Simulation summary

| compound | case | functional | remark | encounter complex energy relative to the infinitely separated molecule and glass [eV] |
|---|---|---|---|---|
| non-crystalline SiO2 with 1 mol of OH per 6 mol of Si (simulation cell Si36O75H6) | reaction Si-O + CH3OH → Si-OCH3 + H-O of one molecule with one Si-O bond, attack on Si bonded to 4 O, cleaving one 1.61 Å bond to O that bridges 2 Si at 141°, site chosen for low product energy | r2SCAN on r2SCAN+rVV10 geometries | not checked against measurements; the glass is a bond-switching model | 0.06 |
| Zn2SiO4 (amorphous) | reaction Si-O + NH3 → Si-NH2 + H-O of one molecule with one Si-O bond, single site picked for low TS energy, d(Si–O) = 1.6 Å, attacked Si coordination 4 O, leaving O coordination 1 Si + 1 Zn, ∠Si–O–Zn = 109° | r2SCAN+rVV10 | not checked against measurements; a learned potential made the glass; other bonds change too; the search is unsure in glasses with a metal; includes a lasting rearrangement of the glass | -0.88 |
| InGaZnO4 (amorphous) | reaction In-O + H2 → In-H + H-O of one molecule with one In-O bond, attack at In in 6-fold O coordination, breaking a typical 2.26 Å bond to O, which has 2 Zn and 2 In nearest neighbors and bond angles of 90°, 99° and 132° with that bond | PBE0-D3(BJ) on r2SCAN+rVV10 geometries | not checked against measurements; a learned potential made the glass; the search is unsure in glasses with a metal | 0.85 |
| TiSi2O6 (amorphous) | reaction Si-O + NH3 → Si-NH2 + H-O of one molecule with one Si-O bond, single site picked for low TS energy, d(Si–O) = 1.66 Å, attacked Si coordination 4 O, leaving O coordination 1 Si + 1 Ti, ∠Si–O–Ti = 142° | r2SCAN on r2SCAN+rVV10 geometries | not checked against measurements; a learned potential made the glass; other bonds change too; the search is unsure in glasses with a metal; counted from a lower form of the glass | 0.09 |
| GeS2 (amorphous) | reaction S-S + HBr → S-Br + H-S of one molecule with one S-S bond, at one 2.06 Å bond picked as typical, with the attacked S bonded to 2 S, and the leaving S to 1 S and 1 Ge at an angle of 96° to the bond | r2SCAN+rVV10 | not checked against measurements; a learned potential made the glass | -0.10 |
| Y2O3 (amorphous) | reaction Y-O + NH3 → Y-NH2 + H-O of one molecule with one Y-O bond, for one 2.21 Å bond chosen as representative, with 6 O around the Y under attack and 4 Y around the leaving O, at 94°, 106° and 132° to the bond | PBE0-D3(BJ) on r2SCAN+rVV10 geometries | not checked against measurements; a learned potential made the glass; other bonds change too; the search is unsure in glasses with a metal; includes a lasting rearrangement of the glass | 0.86 |
| HfSiO4 (amorphous) | reaction Si-O + NH3 → Si-NH2 + H-O of one molecule with one Si-O bond, for one representative 1.62 Å Si–O bond, attacked Si coordinated by 4 O, leaving O by 2 Si, Si–O–Si angle 133° | PBE0-D3(BJ) on r2SCAN+rVV10 geometries | not checked against measurements; a learned potential made the glass; other bonds change too; the search is unsure in glasses with a metal | -0.63 |
| BPSG (Si28B6P4O75 model, Si:B:P = 14:3:2) | reaction Si-O + HBr → Si-Br + H-O of one molecule with one Si-O bond, for one representative 1.63 Å Si–O bond, attacked Si coordinated by 4 O, leaving O by 2 Si, Si–O–Si angle 141° | PBE0-D3(BJ) on r2SCAN+rVV10 geometries | not checked against measurements; the glass is a bond-switching model | -0.07 |